Fe3RuSi4 (R3) was studied in r2SCAN, where its ρ_calc equals 6.82 g/cc, its decomposition energy (negative if stable) equals 21 meV atom⁻¹, its cohesive energy per atom equals 5.22 eV atom⁻¹ and its density of states at the Fermi level equals 0.46 per eV per atom.
Sr2Mn2AgAs3 (P3m1, trigonal) was studied in r2SCAN, where its ρ_calc equals 5.30 g/cc, its decomposition energy (negative if stable) equals 31 meV atom⁻¹, its cohesive energy per atom equals 3.59 eV atom⁻¹ and its density of states at the Fermi level equals 0.02 per eV per atom.
When CoFe2O4 (spinel, Fd-3m) is measured, the density is 5.287 g/cm³ (ceramic, theoretical density from X-rays, XRD). Within r2SCAN+U, CoFe2O4 (Imma) is found to have a ρ_calc of 5.26 g/cc and a decomposition energy (negative if stable) of -31 meV atom⁻¹.
Measurements on Nb5Si3 (P63/mcm) find a density of 7.05 g/cm³ (hexagonal, stabilized by carbon, nitrogen and boron). Mn5Si3-type Nb5Si3 was studied in r2SCAN, where its ρ_calc equals 7.02 g/cc, its decomposition energy (negative if stable) equals 107 meV atom⁻¹, its cohesive energy per atom equals 6.40 eV atom⁻¹ and its density of states at the Fermi level equals 0.51 per eV per atom.
Within r2SCAN+rVV10, CsBaBi (F-43m, cubic) is found to have a ρ_calc of 4.92 g/cc and a cohesive energy per atom of 2.62 eV atom⁻¹.
Within r2SCAN+rVV10, Na2PdSe2 (Cmc21) is found to have a ρ_calc of 4.68 g/cc, a decomposition energy (negative if stable) of -31 meV atom⁻¹ and a cohesive energy per atom of 3.36 eV atom⁻¹.
Within r2SCAN, AcCuP (P63/mmc, hexagonal) is found to have a ρ_calc of 8.18 g/cc, a decomposition energy (negative if stable) of 141 meV atom⁻¹, a cohesive energy per atom of 4.63 eV atom⁻¹ and a density of states at the Fermi level of 0.49 per eV per atom.
Li3Ge2Si4N9 (Cm, monoclinic) was studied in r2SCAN, where its ρ_calc equals 3.69 g/cc, its decomposition energy (negative if stable) equals 27 meV atom⁻¹ and its cohesive energy per atom equals 5.13 eV atom⁻¹.
KSiN2H (Cmce, orthorhombic) was studied in r2SCAN+rVV10, where its ρ_calc equals 2.64 g/cc, its decomposition energy (negative if stable) equals 30 meV atom⁻¹ and its cohesive energy per atom equals 4.40 eV atom⁻¹.
Experimentally, SnSe (Pnma) has a density of 6.179 g/cm³ (273 K). Within HSE06, SnSe (Pm-3m, cubic) is found to have a ρ_calc of 6.77 g/cc and a decomposition energy (negative if stable) of 322 meV atom⁻¹.
Measurements on V2O3 (corundum, R-3c) find a density of 4.87 g/cm³ (given as specific gravity). V2O3 (Ibca, orthorhombic) was studied in r2SCAN+U, where its ρ_calc equals 4.78 g/cc and its decomposition energy (negative if stable) equals -45 meV atom⁻¹.
Within PBE, NiPdS2 (Pm) is found to have a ρ_calc of 5.86 g/cc, a decomposition energy (negative if stable) of 13 meV atom⁻¹, a cohesive energy per atom of 4.02 eV atom⁻¹ and a density of states at the Fermi level of 0.05 per eV per atom.